First-principles data

crystal	symmetry	theory	result
Sc2Co3Al	P6_3/mmc, hexagonal	r2SCAN	Bader volume averaged over Sc sites 11.1 Å^3; Bader volume averaged over Co sites 17.9 Å^3; Bader volume averaged over Al sites 12.2 Å^3
K2NaRuCl6	C2/m	HSE06	calculated minimum vertical gap between the valence and conduction bands 2.07 eV
ScSe2	C2/m	HSE06	calculated E_g 1.94 eV
CaV2O6 (calcium metavanadate)	C2/c, monoclinic	r2SCAN	electron effective mass at 3° from the c axis 1.8 m₀; m_e* along b 4.2 m₀; m_e* at 3° from the (100) plane normal 12 m₀